{"compound": "Ba₂ZrTiO₆", "space_group": "P4/mmm", "system": "-1.2% biaxial strain in the (001) plane", "method": "rigid-ion Morse (force field)", "energy relative to the unstrained cell [meV/atom]": 4.352, "mean in-plane stress, positive in tension [GPa]": -4.333}
{"compound": "lithium metagermanate", "space_group": "Cmc2₁", "system": "-0.5% biaxial strain in the (010) plane", "method": "r2SCAN meta-GGA", "energy relative to the unstrained cell [meV/atom]": 0.252, "mean in-plane stress, positive in tension [GPa]": -0.765}
{"compound": "PbSnTe₂", "space_group": "P4/mmm", "system": "+0.8% uniaxial strain along [001]", "method": "PET-OMat-S (machine-learned potential)", "energy relative to the unstrained cell [meV/atom]": 0.651, "uniaxial stress, positive in tension [GPa]": 0.739}
{"compound": "Sc2GeHfO7", "space_group": "Cm", "system": "-1% biaxial strain in the (001) plane", "method": "DFT (PBE)", "energy relative to the unstrained cell [meV/atom]": 2.072, "mean in-plane stress, positive in tension [GPa]": -2.187, "hole mass (harmonic mean over directions) [m_e]": 3.289}
{"compound": "InGa₂As₃", "space_group": "P3m1", "system": "+1.6% biaxial strain in the (10-10) plane", "method": "r2SCAN meta-GGA", "energy relative to the unstrained cell [meV/atom]": 5.241, "mean in-plane stress, positive in tension [GPa]": 2.055}
{"compound": "AuCuSn₈", "space_group": "C222", "system": "-2.4% biaxial strain in the (100) plane", "method": "SevenNet-l3i5 (machine-learned potential)", "energy relative to the unstrained cell [meV/atom]": 4.784, "mean in-plane stress, positive in tension [GPa]": -1.270}
{"compound": "Ge7Si5", "space_group": "P3m1", "system": "-1.5% biaxial strain in the (10-10) plane", "method": "DFT (PBE)", "energy relative to the unstrained cell [meV/atom]": 5.656, "mean in-plane stress, positive in tension [GPa]": -2.707}
{"compound": "WN", "space_group": "P63/mmc", "system": "+3% biaxial strain in the (0001) plane, other dimensions held", "method": "PET-OMat-S (machine-learned potential)", "energy relative to the unstrained cell [meV/atom]": 48.55, "mean in-plane stress, positive in tension [GPa]": 23.19}
{"compound": "Pb₂Se₂VO₈Cl", "space_group": "P2₁", "system": "+0.75% shear strain between [010] and [100]", "method": "DFT (PBEsol)", "energy relative to the unstrained cell [meV/atom]": 0.084, "shear stress [GPa]": 0.229}
{"compound": "sulfur", "space_group": "P3₂21", "system": "+1.5% biaxial strain in the (0001) plane, other dimensions held", "method": "PET-OMAD-S+D3(BJ) (machine-learned potential)", "energy relative to the unstrained cell [meV/atom]": 1.046, "mean in-plane stress, positive in tension [GPa]": 0.513}
{"compound": "Ga₄AlPAs₄", "space_group": "R3m", "system": "-1% biaxial strain in the (0001) plane", "method": "DFT (PBEsol)", "energy relative to the unstrained cell [meV/atom]": 2.458, "mean in-plane stress, positive in tension [GPa]": -1.704}
{"compound": "FePtNi", "space_group": "P3m1", "system": "+3% biaxial strain in the (0001) plane, other dimensions held", "method": "SevenNet-l3i5 (machine-learned potential)", "energy relative to the unstrained cell [meV/atom]": 17.78, "mean in-plane stress, positive in tension [GPa]": 5.782}
{"compound": "L21 AuAgZn₂", "system": "+2.4% biaxial strain in the (001) plane", "method": "DFT (PBE)", "remark": "doubtful", "energy relative to the unstrained cell [meV/atom]": 0.102}
{"compound": "ordered AgCl₀.₅Br₀.₅", "space_group": "Imma", "system": "+3.6% biaxial strain in the (001) plane", "method": "GFN1-xTB (tight binding)", "energy relative to the unstrained cell [meV/atom]": 8.056, "mean in-plane stress, positive in tension [GPa]": 1.518}
{"compound": "wurtzite Si₀.₅Ge₀.₅", "space_group": "P6₃mc", "system": "-1.2% uniaxial strain along [0001]", "method": "MACE-MPA-0 (machine-learned potential)", "energy relative to the unstrained cell [meV/atom]": 1.578, "uniaxial stress, positive in tension [GPa]": -1.925}
{"compound": "titanium orthosilicate", "space_group": "P6̄m2", "system": "+2% uniaxial strain along [1-100]", "method": "DFT-LDA", "energy relative to the unstrained cell [meV/atom]": 2.026, "uniaxial stress, positive in tension [GPa]": 1.613}
{"compound": "Al₂PBi", "space_group": "R3̄m", "system": "-1.2% biaxial strain in the (0001) plane", "method": "PET-MAD-S 1.6 (machine-learned potential)", "energy relative to the unstrained cell [meV/atom]": 3.075, "mean in-plane stress, positive in tension [GPa]": -2.027}
{"compound": "GeSSe", "system": "2D form, +1.2% uniaxial strain in its plane, at right angles to a shortest lattice vector", "method": "PW91", "energy relative to the unstrained cell [meV/atom]": 1.001, "uniaxial stress, positive in tension [N/m]": 0.841}
{"compound": "SnGeSi₄O₁₂", "space_group": "C2", "system": "-2.4% biaxial strain in the (001) plane, other dimensions held", "method": "rigid-ion Morse (force field)", "energy relative to the unstrained cell [meV/atom]": 3.766, "mean in-plane stress, positive in tension [GPa]": -1.832}
{"compound": "ordered Mg₀.₂Zn₀.₈O", "space_group": "C2/m", "system": "+1.5% uniaxial strain along [001]", "method": "DFT (PBEsol)", "energy relative to the unstrained cell [meV/atom]": 1.635, "uniaxial stress, positive in tension [GPa]": 3.656}
{"compound": "InGaCl₂Br₂", "space_group": "C2/m", "system": "+2% biaxial strain in the (100) plane", "method": "DFT-LDA", "energy relative to the unstrained cell [meV/atom]": 3.640, "mean in-plane stress, positive in tension [GPa]": 1.143}
{"compound": "wurtzite gallium phosphide", "space_group": "P6₃mc", "system": "+1.5% biaxial strain in the (11-20) plane", "method": "PBE+D3(BJ)", "energy relative to the unstrained cell [meV/atom]": 5.087, "mean in-plane stress, positive in tension [GPa]": 2.651}
{"compound": "tetragonal potassium hexabromostannate", "system": "-1% uniaxial strain along [100]", "method": "DFT (PBE)", "energy relative to the unstrained cell [meV/atom]": 0.146, "uniaxial stress, positive in tension [GPa]": -0.106}
{"compound": "TlSe-type indium monotelluride", "system": "-0.75% uniaxial strain along [110]", "method": "DFT (PBE)", "energy relative to the unstrained cell [meV/atom]": 0.278, "uniaxial stress, positive in tension [GPa]": -0.228}